r²SCAN predicts that intermetallic Ni₂CuZn (Cm) has a D(EF) of 0.62 per eV per atom.
r²SCAN gives U₄PSe₃ (P2/m) a minimum uranium–phosphorus bond distance d_min of 2.84 angstrom and a minimum uranium–selenium bond distance d_min of 2.90 angstrom.
r²SCAN gives intermetallic Y₃Cu₈Zn (R3m) a principal EFG component Vzz at the Zn site of -0.24 ×10²¹ V/m², a zinc electric field gradient (EFG) asymmetry parameter of 0.00, a Zn quadrupolar coupling magnitude of 0.697 MHz and a Zn NQR frequency ν_NQR (highest line) of 0.209 MHz.
r²SCAN predicts that titanium niobium platinum nitride (Ti₂NbPtN) (P4/mmm) has a m(Ti) of 0.19 μ_B and a m(Nb) of 0.15 μ_B.
r²SCAN gives Nb6PdAu (Cmmm) a minimum niobium–palladium bond distance d_min of 2.80 angstrom, a Nb–Nb nearest-neighbor distance of 2.82 angstrom and a minimum niobium–gold bond distance d_min of 2.83 angstrom.
r²SCAN gives intermetallic Ta₂NbMo (P4/mmm) (remark: metallic, and in good metals electrons carry most of the heat) a K/G of 4.84, a longitudinal wave velocity of 4.52 km/s, a transverse wave speed cT of 1.82 km/s, an average sound speed v_avg of 2.06 km/s, a TD of 237 K and a minimum phonon thermal conductivity of 0.68 W/m-K.
r²SCAN predicts that tantalum cobalt ruthenium boride (Ta₂CoRu₅B₂) (P4/mbm) has a magnetization of 0.33 T and a spin polarization P at the Fermi energy of 10 %.
r2SCAN+rVV10 predicts that C₁₀H₁₈CdN₄O₈ (C2/m) has a formation energy of -0.6 eV/atom.